Computed values

1. beta-lithium aluminium oxide, start: r²SCAN: G0W0@r2SCAN least direct gap by G0W0 from r2SCAN 8.73 eV, excess of the least direct gap over the band gap by G0W0 from r2SCAN 0.23 eV